- substitutional C at the Si site near the interface between SiO2 and the polar faces of 4H-SiC, 2.3 Å inside the a-SiO2 layer, measured from interface 2 with the C-face (000-1) of 4H-SiC, site bonded to 4 O atoms: HSE06 (remark: one site in one model) total spin moment in charge state +1 1 Bohr magnetons, nearest-neighbour distance of the C atom (C–O), q = +1 1.268 Å, IAO charge of the C atom, charge state +1 0.83 e, largest atomic Hirshfeld spin population, on O, charge state +1 0.87 Bohr magnetons
- a Ga dangling bond (backed by three N) with Zn in place of the Ga near the interface of Si3N4 on the polar faces of GaN, 0.6 Å into the GaN from interface 1, the Ga face, (0001), of GaN against Si3N4: HSE06 (remark: one site in one model) total spin moment in charge state 0 0.00 Bohr magnetons, nearest-neighbour distance of the Zn atom (Zn–N), q = 0 1.955 Å, IAO charge of the Zn atom, charge state 0 1.44 e